DFT results

- monoclinic Ca3V2O8 (100)/tetragonal SrO2 (001) heterojunction: r²SCAN+rVV10 with HSE06 band edges valence offset (film less substrate) -1.59 eV, conduction offset (film less substrate) -1.29 eV
- InSe/WS2 vdW heterojunction: r²SCAN+rVV10 binding energy 14.38 meV/Å², spacing 3.469 Å, interface dipole 0.023 eV